According to r2SCAN+rVV10, the reaction [C5H9O2]* + Hf(NMe2)4 → NMe2* + [C5H9O2]Hf(NMe2)3 (Hf(NMe2)4 = tetrakis(dimethylamido)hafnium) at a full inhibitor layer of pivalic acid (bound by tBuCOOH + OH* → C5H9O2* + H2O; 2.8 per nm²) on amorphous SiO2 with 4.1 OH per nm² (1.45 nm² cell) (remark: not checked against measurements; an unconfirmed saddle; one patch of a glass that a learned potential made; the slab has a lower form) has a transition-state energy relative to the separated reactants of 0.79 eV and an activation barrier from the adsorbed state of 1.52 eV.